Computed values

## La5SiTe4 (I4/m), (110) surface, 14.2 Å film
TM results
remark: doubtful: it includes the strain energy of another functional's geometry
E_surf: 0.69 J m-2

## NbWMo4 (Cmm2), (010) surface, 4.5 Å film
DFT (PBEsol) results
E_surf: 3.00 J m-2

## Au2Sn3(0001) surface (P63/mmc), t_film = 13.1 Å
r2SCAN+rVV10 results
remark: doubtful: it includes the strain energy of another functional's geometry
E_surf: 0.74 J m-2

## Al4PAsSb2(11-20) surface (P3m1), t_film = 4.1 Å
optB88-vdW results
remark: doubtful: it includes the strain energy of another functional's geometry
E_surf: 0.58 J m-2

## PtAg3(010) surface (C2/m), t_film = 4.2 Å
EAM (force field) results
E_surf: 1.51 J m-2

## BaY4In5(110) surface (P4/mmm), t_film = 10.7 Å
DFT (r2SCAN) results
E_surf: 0.79 J m-2

## RbO2F2(100) surface (C2/m), t_film = 6.7 Å
DFT (LDA) results
remark: doubtful: it includes the strain energy of another functional's geometry
E_surf: 0.04 J m-2

## Hf5TiN5 (C2/m), (100) surface, 4.7 Å film
DFT (r2SCAN) results
E_surf: 3.14 J m-2

## LaYAgCu(110) surface (F-43m), t_film = 7.6 Å
PET-OMAD-S (machine-learned potential) results
E_surf: 0.84 J m-2

## Sr2CuGe2O7(100) surface (P-421m), t_film = 8.3 Å
DFT (r2SCAN) results
E_surf: 1.64 J m-2

## Zr2Ti2VN5 (I4mm), (110) surface, 4.4 Å film
PET-OMat-S (machine-learned potential) results
E_surf: 1.04 J m-2

## Zr3TaN2(100) surface (Cmcm), t_film = 11.4 Å
HISS results
remark: doubtful: it includes the strain energy of another functional's geometry
E_surf: 2.51 J m-2